Calculated properties

| Compound | Space group | Functional | Longitudinal sound velocity v_l (polycrystalline average) [km/s] | Polycrystalline transverse sound velocity [km/s] | Debye temperature θ_D calculated from elastic constants [K] |
|---|---|---|---|---|---|
| B1 Se3 W1 | R3m | r2SCAN+rVV10, from the elastic constants | 3.71 | 2.28 | 239 |
| Li2 O5 Si2 | Imm2 | r2SCAN, from the elastic constants | 6.92 | 3.85 | 540 |
| Cs2GeO3 | C2/m | r2SCAN, from the elastic constants | 2.98 | 1.35 | 155 |
| Be11 S12 Zn2 | C2 | r2SCAN, from the elastic constants | 7.33 | 4.31 | 568 |
| Be1 O3 Si1 | Aem2 | r2SCAN, from the elastic constants | 8.24 | 5.04 | 750 |
| ordered Ga0.5Al0.5P | I-42d | r2SCAN, from the elastic constants | 7.08 | 4.11 | 493 |
| Al1 As4 Ga1 Hg1 Si1 | I-4 | r2SCAN, from the elastic constants | 4.77 | 2.72 | 312 |
| Cs2 Pb1 Zn1 | Cmcm | r2SCAN, from the elastic constants | 1.81 | 0.86 | 76 |